Computed values

(0001) LaF3, ligand transfer F* + HCl → Cl* + HF, which hands Cl to a top La atom (originally bonded to 9 F), lateral cell area of 1.33 nm²
functional: ωB97M-V//r²SCAN+rVV10
remark: r2SCAN+rVV10 missed its lab check on barriers; a more strongly bound state lies off this path
overall barrier (largest rise from any state to a later one, desorption included): 0.50 eV

F-terminated wurtzite ZnO(10-10) with 11.9 F/nm², ligand transfer F* + Ga(CH3)3 → CH3* + GaF(CH3)2, which hands CH3 to a top Zn atom (originally bonded to 4 F and 1 O), lateral cell area of 1.34 nm²
functional: r²SCAN+rVV10
remark: this method missed its lab check on barriers; a higher saddle may lie on the way; a lower path may exist; a more strongly bound state lies off this path; the barrier may be largely the molecule's release from another site; the surface is metastable, as it has a lower form
overall barrier (largest rise from any state to a later one, desorption included): 1.52 eV

inward diffusion of H on Ni-terminated δ-Ni2Si (100), cell axes with b < a < c, weakest-bound atom of 9.6 H/nm² adsorbed (5 per cell), the other adatoms kept on the surface, from the most stable surface site into the most stable site within the top 2.15 Å
functional: r²SCAN+rVV10 on rescaled rev-vdW-DF2 geometries
remark: not checked against measurements; metastable, as a structure with two adatoms bonded lies lower
overall barrier (without zero-point energy): 1.33 eV

AlF3 (amorphous), ligand transfer F* + AlH(CH3)2 → H* + AlF(CH3)2, which hands H to a top Al atom (originally bonded to 5 F), lateral cell area of 1.39 nm²
functional: ωB97M-V//r²SCAN+rVV10
remark: r2SCAN+rVV10 missed its lab check on barriers; a higher saddle may lie on the way; a more strongly bound state lies off this path; one site of one small amorphous model; the barrier may be largely the molecule's release from another site
overall barrier (largest rise from any state to a later one, desorption included): 1.72 eV

α-cristobalite SiO2(101) with 4.9 single silanols per nm², reaction O-AlMe(OiPr)* + OH → O-AlMe(OCMe2)* + H2O (hydrogen abstraction by a radical; following O-H* + AlMe2(OiPr) → O-AlMe(OiPr)* + CH4; the grafted Al is bonded to one O and one OH of the surface), 1.63 nm² cell
functional: rev-vdW-DF2//r²SCAN+rVV10
remark: not checked against measurements; no saddle was found
overall barrier (largest rise from any state to a later one, desorption included): 0.65 eV

Si diffusion toward the bulk at the (100) face of Ni in its ferromagnetic state, 1.8 Si nm⁻², incorporation from the most stable surface site into the most stable subsurface site (2.15–4.3 Å deep)
functional: rev-vdW-DF2
remark: not checked against measurements; the saddle leads to a state with a displaced host atom
overall barrier (without zero-point energy): 3.32 eV
zero-point correction to the barrier: 0 eV
rate prefactor (300 °C): 3.5e+12 s⁻¹

fluorinated α-Al2O3(0001), θ(F) = 15.3 nm⁻², ligand transfer F* + GaCl3 → Cl* + GaFCl2, which hands Cl to a top Al atom (originally bonded to 3 O and 3 F), lateral cell area of 1.37 nm²
functional: ωB97M-V//r²SCAN+rVV10
remark: r2SCAN+rVV10 missed its lab check on barriers; a surface atom is also pulled from its site; the product has a lower form
overall barrier (largest rise from any state to a later one, desorption included): 3.52 eV

Ru(10-10) whose terrace holds 1.1 Cl atoms per nm², etch step *RuCl3 + *Cl → RuCl4(g) (the Ru is an adatom, and takes Cl from the terrace), lateral cell area of 0.92 nm²
functional: rev-vdW-DF2//r²SCAN+rVV10
remark: not checked against measurements; a structure isn't fully relaxed; its electronic state is in doubt; r2SCAN+rVV10's magnetism here may be an artefact; the open-shell product is less sure
overall barrier (largest rise from any state to a later one, desorption included): 8.19 eV